Task: estimate the r²SCAN result for interstitial H in amorphous In-Ga-Zn oxide (In:Ga:Zn = 1:1:2) (162-atom sample no. 3) (remark: a learned potential made the glass; the activation energy is too high, to judge by measurements).
Answer: E_m (long-range, from the deepest site), q = +1 0.98 eV

Q: What does HSE06 (relaxed in HSE06) give for interstitial H in amorphous In-Ga-Zn oxide (In:Ga:Zn = 1:2:1) (171-atom sample no. 8) (remark: a learned potential made the glass; the activation energy is too high, to judge by measurements)?
A: The E_m (long-range, from the deepest site), q = +1 is 1.49 eV.